First-principles data

Formula	Space group	Functional	Result
Sr₂GaOsO₆	P4/mmm	DFT-HSE06	largest atom-resolved magnetic moment 1.31 Bohr magnetons; saturation magnetization 0.00 T; FM stabilisation energy against the most favourable competing order -167 meV per magnetic atom
zinc-blende CoN	-	DFT-r2SCAN	largest atom-resolved magnetic moment 1.12 Bohr magnetons; saturation magnetization 0.00 T; abs(P(EF)) 0.0 %
NiFe₅O₆F₂	R-3m	DFT-r2SCAN	largest atom-resolved magnetic moment 3.54 Bohr magnetons; saturation magnetization 0.46 T; abs(P(EF)) 100 %; FM stabilisation energy against the most favourable competing order -152 meV per magnetic atom
Gd₃CrO₆	R-3	r2SCAN+U	largest atom-resolved magnetic moment 6.84 Bohr magnetons; saturation magnetization 0.00 T; FM stabilisation energy against the most favourable competing order -10 meV per magnetic atom